First-principles data

crystal	symmetry	case	theory	remark	result
three-step thermal ALD of NiSi with NiCl2, SiHCl3 and H2 pulses, in that order, on NiSi(111) with mixed Ni–Si termination	-	doses: 10 Pa for 2 s then 100 Pa for 10 s then 100 Pa for 10 s, with 5 s purges	a mean-field microkinetic model on optB88-vdW//rev-vdW-DF2 (worse than guessing on published processes)	this model missed its lab check; growth from the precursor alone may be false; self-limited growth, off the film's composition; the amount may depend on the film's assumed reach	net Ni gain per ALD cycle at a substrate temperature of 200 °C 9.7 atoms/nm²; net Si gain per ALD cycle at a substrate temperature of 200 °C 5.2 atoms/nm²
layer of adsorbed C5H7O2 on a Rh(211) slab	-	1.07 nm² cell, acac: acetylacetonate	rev-vdW-DF2	a forced packing, past saturation	work function at an adsorbate density of 5.6 nm⁻² 5.08 eV; q_Bader per adsorbate (average, 5.6 nm⁻²) -0.51 e
clean (100) surface of silicon with buckled dimers in a p(2×2) arrangement	-	one impact of a neutral 25 eV Ar atom, 0° off normal, aimed 0.1 Å from the uppermost Si, initial line of flight 0.10 Å from top Si and 1.82 Å from Si at depth 1.4 Å, T_sub = 0 K	r2SCAN+rVV10 on r2SCAN geometries	not checked against measurements; one trajectory, not a mean	energy of the relaxed post-impact slab and all outgoing species at rest, relative to the initial slab plus the isolated projectile 3.23 eV
α-Al2O3	-	Zr(Al)-H(i) pair, charge 0, atom: Al with 1 H at 1.79 Å and 6 O at 1.89 to 2.05 Å, 1.8 Å from the defect	HSE06 ΔSCF on r2SCAN geometries	such values missed their lab check, which had only other elements	Al 2p core-level shift (CLS) referenced to the ideal bulk crystal 0.14 eV
amorphous gallium zinc oxide with an atomic Ga:Zn ratio of 1:1	-	Ga atom (neighbours O at 1.77, 1.84 and 1.88 Å; H at 1.65 Å; nearest metal Zn at 2.66 Å; 1.65 Å from the defect) at an O vacancy holding two H (charge 0; as two H on metals; the missing O was bonded to 2 Ga and 2 Zn; nearest metals Ga at 1.9 Å, Zn at 2.3 Å, Zn at 2.7 Å, Zn at 3.0 Å and Ga at 3.0 Å)	r2SCAN ΔSCF	not checked against measurements; a learned potential made the glass	Ga 2p chemical shift in binding energy, referenced to the average of all Ga sites in the defect-free film -0.47 eV
(001)-oriented polar orthorhombic Hf0.5Zr0.5O2 (space group Pca2_1) between short-circuited (110)-oriented tungsten electrodes	-	single-domain ordered alloy film of 8 cation planes, atomically sharp contacts to bcc tungsten strained to match it, P with respect to cubic fluorite, 1/2 additional nitrogen per outermost cation at the upper contact, polarized toward the lower contact	PBEsol on r2SCAN+rVV10 geometries	not checked against measurements	ΔΦBn (top interface, vs. stoichiometric interface) 0.16 eV
HfSiO4	I4_1/amd	As(Si)	DD-RSH-CAM	this method missed its lab check	charge-state transition level (+1/−1) referenced to the VBM 5.75 eV; charge-state transition level (+1/−1) under the CBM 3.11 eV
ZnSe	F-43m	Fe on Zn's site at the intrinsic stacking fault on (111), charge +1	PBEsol on r2SCAN geometries	not checked against measurements	dopant segregation energy at the site closest to the fault plane, taken from the side of the polar fault with the lower dopant energy, negative values meaning segregation is favored -0.002 eV
InGaZnO4 with an amorphous structure	-	O atom (bonded to 1 In, 1 Ga and 1 Zn; to 1 In, 2 Ga and 1 Zn without the defect; 3.60 Å from the defect) at interstitial H (charge -1; as a hydroxyl; nearest metals Ga at 2.5 Å, In at 2.7 Å, In at 2.9 Å, In at 2.9 Å and Zn at 3.0 Å)	LAK on r2SCAN geometries	such values missed their lab check; a learned potential made the glass; it may ionize in a larger cell; metals trap two of the electrons, and in HSE06 such forms are almost never as stable as charge +1; includes a lasting rearrangement of the glass	¹⁷O C_Q 3.88 MHz
Nb2N	P-31m	H bound to the N vacancy, lowest-energy N site, H coordinated to 6 Nb	PBEsol on rescaled r2SCAN geometries	not checked against measurements	vacancy trapping energy of interstitial hydrogen neglecting zero-point energy (positive when trapping is favorable) 0.58 eV; H–vacancy binding energy (relative to interstitial H, positive for attraction, with r2SCAN ZPE correction) 0.57 eV
ScSi	Cmcm	(110) face, outer planes as cut: Sc/Sc/Si/Si at depths of 0.0/1.0/2.1/2.7 Å, axes: 4.0 × 9.9 × 3.7 Å	rev-vdW-DF2	not checked against measurements	surface energy γ (at mid-range chemical potentials) 2.41 J/m^2; surface energy γ (Si-poor limit) 1.96 J/m^2; surface energy γ (Si-rich limit) 2.87 J/m^2
breaking of the Ge-O bond in a cluster model of GeO2, GeCl2(OH)-OGeH3, by HF with H3O⁺ participation in the aqueous phase	-	associative reaction path, 1 M etchant as a preformed complex, 3 added explicit waters	PBE0-D3(BJ)/SMD//B3LYP-D4	this method missed its lab check	largest free energy barrier at 25 °C measured from the reactants or any preceding minimum 45.2 kJ/mol; per-bond log10 TST rate (rate in s⁻¹) for 1 M preassociated etchant at T = 25 °C 4.9
methylated amorphous SiO2 (a model of SiOCH), with 2.8 Si-CH3 and 1.4 OH per nm²	-	reaction O-H* + Mo(NtBu)2(NMe2)2 → O-Mo(NtBu)(NHtBu)(NMe2)2* (Mo(NtBu)2(NMe2)2 = bis(tert-butylimido)bis(dimethylamido)molybdenum), 1.45 nm² cell	ωB97M-V//r2SCAN+rVV10	not checked against measurements; one patch of a glass that a learned potential made; the slab may have a lower form	energy of the adsorbed products relative to the separated reactants -1.34 eV
clean Mo(110)	-	bis(tert-butylimido)bis(dimethylamido)molybdenum adsorbed on a full inhibitor layer of ethanol (bound by EtOH → C2H5O* + ½ H2; 5.9 per nm²), less one molecule per cell,, supercell area of 1.54 nm²	transition-state theory on r2SCAN+rVV10	not checked against measurements; the reference layer relaxed to a lower form; with estimated vibrations	decadic logarithm of the molecular desorption rate constant in s⁻¹ at 150 °C 11.9
Ga2O3 with an amorphous structure	-	O atom (of a hydroxyl; neighbours Ga at 1.84 Å (which has 4 O), Ga at 2.10 Å (5 O); H at 1.003 Å; 1.0 Å from the defect) at interstitial H (charge -1; as a hydroxyl; nearest metals Ga at 2.5 Å, Ga at 2.5 Å, Ga at 2.8 Å, Ga at 3.0 Å and Ga at 3.0 Å)	LAK ΔSCF on r2SCAN geometries	a learned potential made the glass; metals trap two of the electrons, and in HSE06 such forms are almost never as stable as charge +1; includes a lasting rearrangement of the glass; without the cell's charged background, about 0.2 eV higher per unit of positive charge	O 1s chemical shift in binding energy, referenced to the average of all O sites in the defect-free film 0.59 eV
Zr3Al	Pm-3m	monocrystalline with (110) top facet, current flow along [001], zero surface specularity	r2SCAN + a Boltzmann size-effect model	not checked against measurements; its bulk resistivity comes from a calculation that missed its lab check	ρ_film (5 nm, 295 K) 52.2 μΩ-cm; ρ_film (10 nm, 295 K) 43.5 μΩ-cm; ρ_film (20 nm, 295 K) 39.4 μΩ-cm